| compound | system | functional | remark | net number of Pt atoms deposited per unit area per cycle at 300 °C [atoms/nm²] | net number of Si atoms deposited per unit area per cycle at 300 °C [atoms/nm²] | net number of Pt atoms deposited per unit area per cycle at 400 °C [atoms/nm²] | net number of Si atoms deposited per unit area per cycle at 400 °C [atoms/nm²] |
|---|---|---|---|---|---|---|---|
| AB-type thermal ALD of PtSi (A = Pt(CH2CHCH2)2, B = SiH3Cl) on Si-terminated PtSi(011) (cell axes b < a < c) | doses: 10 Pa for 2 s then 100 Pa for 10 s, with 5 s purges | a mean-field microkinetic model on optB88-vdW//rev-vdW-DF2 (worse than guessing on published processes) | this model missed its lab check; growth from the precursor alone may be false; the model has no sink for the precursor's carbon, so any that stays limits growth; some by-products' volatility is assumed; saturation is unsure, as dense layers rebuild the surface; no growth of PtSi, with solid C favoured; that may be false, as this functional puts deposition too far uphill; a gap in growth may be false, as a full layer can jam in the model | 0.020 | 0.020 | 0.035 | 0.035 |